crystal	space group	case	experiment	method	remark	result
B20 MnSi	P213	-	ordered moment = 0.4 μB (cubic B20, for Mn, helimagnetic ordered state)	LDA	-	DOS within ~0.2 eV of E_F 0.654 states/eV per atom; spin polarization P close to the Fermi level -42.58 %; maximum local spin moment 1.067 Bohr magnetons
Ba3Al2Si2	Immm	+3% (100) biaxial strain	-	r2SCAN	-	DOS within ~0.2 eV of E_F 0.397 states/eV per atom; total energy per atom referenced to zero strain 13.56 meV/atom; ⟨σ_∥⟩ (tension positive) 2.234 GPa
Pt3Zn2Al	P4/mmm	-	-	r2SCAN	doubtful: the k-mesh, or the interpolation on it, may be too coarse	DOS within ~0.2 eV of E_F 0.218 states/eV per atom
Ta2Nb3N5	P-6m2	-0.75% biaxial strain in the (0001) plane	-	PBEsol	doubtful	DOS within ~0.2 eV of E_F 0.069 states/eV per atom